Calculations on (tert-butylimido)tris(dimethylamido)tantalum adsorbed on amorphous SiO2 with 4.1 OH per nm² (1.45 nm² cell) with transition-state theory on HSE06-D3(BJ)//r2SCAN+rVV10 (remark: not checked against measurements; one patch of a glass that a learned potential made; the slab has a lower form) yield a Arrhenius activation energy of molecular desorption (250 °C) of 1.45 eV, a log10 of the rate constant of molecular desorption in s⁻¹ (150 °C) of 2.9, a log10 of the rate constant of molecular desorption in s⁻¹ (250 °C) of 6.3, a log10 of the rate constant of molecular desorption in s⁻¹ (350 °C) of 8.5 and a log10 of the rate constant of molecular desorption in s⁻¹ (450 °C) of 10.1.

Calculations on tetrakis(dimethylamido)zirconium adsorbed on non-crystalline Al2O3 with 7.2 surface OH groups per square nanometer (1.11 nm² cell) with transition-state theory on HSE06-D3(BJ)//r2SCAN+rVV10 (remark: not checked against measurements; crowded by its periodic images; includes a surface proton's move; one patch of a glass that a learned potential made; the slab has a lower form) yield a Arrhenius activation energy of molecular desorption (250 °C) of 2.00 eV, a log10 of the rate constant of molecular desorption in s⁻¹ (150 °C) of 0.0, a log10 of the rate constant of molecular desorption in s⁻¹ (250 °C) of 4.6, a log10 of the rate constant of molecular desorption in s⁻¹ (350 °C) of 7.7 and a log10 of the rate constant of molecular desorption in s⁻¹ (450 °C) of 9.9.